[DFT-r2SCAN] Zn₆La₂Ba (No. 191): R(450 nm) = 44 %, R(550 nm) = 64 %, R(633 nm) = 61 %, R(650 nm) = 62 %
[DFT-r2SCAN] Zr4CuO2 (Cmcm): R(450 nm) = 52 %, R(550 nm) = 55 %, R(633 nm) = 55 %, R(650 nm) = 55 %
[DFT-r2SCAN] Rh₄Ru (No. 87): R(450 nm) = 77 %, R(550 nm) = 81 %, R(633 nm) = 81 %, R(650 nm) = 82 %
[r²SCAN+rVV10] IrTe₂ (No. 5): R(450 nm) = 50 %, R(550 nm) = 47 %, R(633 nm) = 47 %, R(650 nm) = 47 %
[DFT-r2SCAN] RhNi₃Ca₂Ge₄ (No. 115): R(450 nm) = 47 %, R(550 nm) = 56 %, R(633 nm) = 61 %, R(650 nm) = 62 %
[r²SCAN+rVV10] MoTa₂Se₆ (No. 12): R(450 nm) = 35 %, R(550 nm) = 39 %, R(633 nm) = 35 %, R(650 nm) = 34 %
[DFT-r2SCAN] Au₅La₄Ba (No. 123): R(450 nm) = 41 %, R(550 nm) = 65 %, R(633 nm) = 60 %, R(650 nm) = 58 %
[DFT-r2SCAN] Ru2AlB2 (I4/mmm): R(450 nm) = 45 %, R(550 nm) = 40 %, R(633 nm) = 33 %, R(650 nm) = 31 %